Q: What does DFT-r2SCAN give for Ni3RhZr4 in Pmm2?
A: The magnetic moment is 0.00 μB/atom.

Task: estimate the DFT-r2SCAN result for Ba4Cu2O7 in Cmmm.
Answer: magnetic moment 0.00 μB/atom

Task: estimate the r²SCAN+rVV10 result for CoSSb in P213.
Answer: magnetic moment 0.00 μB/atom

Q: What does r²SCANh give for Ag8Al7InO16 in P1?
A: The magnetic moment is 0.00 μB/atom.

Q: What does r²SCAN+rVV10 give for CaMgO7Si2Sr in P21?
A: The magnetic moment is 0.00 μB/atom.

Q: What does DFT-r2SCAN give for Ba2UO3N in Immm?
A: The magnetic moment is 0.00 μB/atom.

Task: estimate the DFT-r2SCAN result for Zr4RhAg in P4/mmm.
Answer: magnetic moment 0.00 μB/atom

Q: What does r²SCAN+rVV10 give for Cd6K2Sn3 in P-62m?
A: The magnetic moment is 0.00 μB/atom.

Q: What does DFT-r2SCAN give for MgF2 in Pa-3?
A: The magnetic moment is 0.00 μB/atom.

Q: What does r²SCAN+rVV10 give for ordered Ta1.75Nb0.25W in Immm?
A: The magnetic moment is 0.00 μB/atom.

Task: estimate the DFT-r2SCAN result for Co2Mg3Nd4 in P2/m (remark: 4f moments left out; the magnetic order is undecided).
Answer: magnetic moment 0.00 μB/atom

Task: estimate the DFT-r2SCAN result for Ni3RuGe2 in Pmc21.
Answer: magnetic moment 0.00 μB/atom

Q: What does DFT-r2SCAN give for Ce3Bi2S in P-3m1 (remark: the magnetic order is undecided)?
A: The magnetic moment is 0.24 μB/atom.

Q: What does DFT-r2SCAN give for B2Fe3Zn in C2/m (remark: the magnetic order is undecided)?
A: The magnetic moment is 0.00 μB/atom.

Q: What does DFT-r2SCAN give for AgInLi2 in F-43m?
A: The magnetic moment is 0.00 μB/atom.

Task: estimate the DFT-HSE06 result for O6SnSrTe in P312.
Answer: magnetic moment 0.00 μB/atom